{"formula": "F-43m ZnTe containing 5.6×10²⁰ cm⁻³ of As_Te defects (3.12% of Te sites)", "case": "periodically repeated neutral impurity, at the pure host's r2SCAN+rVV10 lattice constants, SOC not included", "xc": "r²SCAN", "remark": "not checked against measurements", "Fermi level below the valence band edge (undoped host with as many holes in rigid bands) [eV]": 0.160, "density of states at the Fermi level (undoped host with as many holes in rigid bands) [per eV per cm³]": 5.3e+21}
{"formula": "F-43m AlAs containing 6.8×10²⁰ cm⁻³ of Be_Al defects (3.12% of Al sites)", "case": "periodic charge-neutral doping, pristine r2SCAN lattice constants, SOC not included", "xc": "TASK on r2SCAN geometries", "remark": "not checked against measurements", "Fermi level below the valence band edge (undoped host with as many holes in jellium) [eV]": 0.145}
{"formula": "F-43m GaP containing 7.7×10²⁰ cm⁻³ of C_P defects (3.12% of P sites)", "case": "periodic charge-neutral doping, pristine r2SCAN lattice constants, SOC not included", "xc": "HSE06 on r2SCAN geometries", "remark": "not checked against measurements", "Fermi level below the valence band edge [eV]": 0.215, "Fermi level below the conduction band edge [eV]": 2.456}
{"formula": "2H-MoSe2 (space group P63/mmc) with Sb replacing 2.08% of the Se atoms (6.7×10²⁰ cm⁻³)", "case": "bulk layered structure, periodically repeated neutral impurities, r2SCAN+rVV10 lattice of the pure host, spin-orbit coupling not included", "xc": "HSE06 on r2SCAN+rVV10 geometries", "remark": "not checked against measurements", "Fermi level below the valence band edge (undoped host with as many holes in rigid bands) [eV]": 0.303, "density of states at the Fermi level (undoped host with as many holes in rigid bands) [per eV per cm³]": 5e+21}
{"formula": "F-43m ZnSe containing 6.9×10²⁰ cm⁻³ of P_Se defects (3.12% of Se sites)", "case": "periodic charge-neutral doping, pristine r2SCAN lattice constants, SOC not included", "xc": "TASK on r2SCAN geometries", "remark": "not checked against measurements", "Fermi level below the valence band edge (undoped host with as many holes in jellium) [eV]": 0.145}
{"formula": "Si3Ge (space group P-4m2) in which Ga replaces 0.521% of the Si atoms (1.9×10²⁰ cm⁻³)", "case": "ordered alloy, neutral dopant supercell, mm2 site bonded to 2 Si and 2 Ge, cell not relaxed after doping (undoped r2SCAN lattice), no spin-orbit", "xc": "r²SCAN", "remark": "not checked against measurements; another form is close in energy, and other methods may prefer it", "Fermi level below the valence band edge (undoped host with as many holes in jellium) [eV]": 0.124}
{"formula": "P-4m2 InAlP2 doped with 1.4×10²¹ cm⁻³ Be (12.5% of the In sites)", "case": "non-SOC calculation, ordered alloy host at its undoped r2SCAN lattice constants, periodic neutral impurity array", "xc": "HSE06 on r2SCAN geometries", "remark": "not checked against measurements", "Fermi level below the valence band edge (undoped host with as many holes in jellium) [eV]": 0.317}
{"formula": "F-43m GaP with [Cd_Ga] = 1.5×10²¹ cm⁻³ (6.25% of Ga sites)", "case": "periodic charge-neutral doping, pristine r2SCAN lattice constants, SOC not included", "xc": "HSE06 on r2SCAN geometries", "remark": "not checked against measurements", "Fermi level below the valence band edge (undoped host with as many holes in rigid bands) [eV]": 0.341, "density of states at the Fermi level (undoped host with as many holes in rigid bands) [per eV per cm³]": 7.1e+21}